- gaseous SiMe(OH), name: hydroxo(methyl)silicon: G0W0@ωB97X-D3(BJ)//ωB97X-D3(BJ) (remark: not checked against measurements) binding energy of occupied level 8 (counted from the highest, with levels of like energy grouped) 22.6 eV, binding energy of occupied level 9 (counted from the highest, with levels of like energy grouped) 31.5 eV
- interstitial H near the interface of SiO2 on relaxed Si0.25Ge0.75(001), 1.8 Å deep in Si0.25Ge0.75 (interface 2), coordination 1 Ge + 1 Si in charge state +1, 1 Si in charge state -1: HISS (remark: one site in one model; a metastable level in HSE06; the same calculation in HSE06 missed its lab check) transition level above valence band of Si0.25Ge0.75 (+1/0) 0.38 eV, transition level above valence band of Si0.25Ge0.75 (0/-1) 0.38 eV
- atomic H adsorbed on Si-terminated MnP-type RhSi(011) (axes b < a < c) precovered with 8.8 CH3 per nm², cell cross-section 1.58 nm^2: rev-vdW-DF2 (remark: the layer has a lower arrangement that the search missed; the search may have missed a lower arrangement of the layer) net Bader charge on the adsorbate -0.11 e, work function change on adsorption -0.02 eV, highest harmonic wavenumber of the adsorbate 1889 cm-1
- reaction AlH3(N(CH3)3)* → AlH2(N(CH3)3)* + H* on Al/Sc-terminated Al3Sc(111) precovered with 3.4 N(CH3)2 per nm², cell cross-section 1.16 nm^2: harmonic transition-state theory on RPBE//rev-vdW-DF2 (remark: the layer rearranges into a higher form than its reference, and a lower one may exist; may be too fast, as any rise to the separated fragments isn't counted) log10 of the reaction probability per collision from the gas (300 °C, if the layer doesn't block it) -15.2